## diffusion of the pair of substitutional Zn and a vacancy on Si sites along the (131) twin boundary in C54 TiSi2, axes labelled shortest to longest as a, b, c
RPBE results
remark: not checked against measurements
energy of the defect at the boundary minus that of the same defect in bulk TiSi2: -1.47 eV